Computed values

formula; space group; theory; computed electronic band gap E_g with SOC included [eV]
Y2CoPt3Al4; P-4m2, no. 115; r2SCAN; 0.00
NbAuIn2; P4/mmm; r2SCAN; 0.00
TaNi4Al3; R-3m, no. 166; r2SCAN; 0.00
Mg2AuGa2; C2/m, no. 12; r2SCAN; 0.00
KYCu2Sb2; P-3m1; HSE06; 0.00
Mg5AuGa4; P4/mmm; r2SCAN; 0.00
TlBa2Ca3Cu4O11; Pmm2, no. 25; r2SCAN; 0.00
V2RhPt; Cmmm, no. 65; r2SCAN; 0.00